DFT results

[DFT-r2SCAN] KO6PtRuSr [P21/m, monoclinic]: net moment = 0.00 μB per atom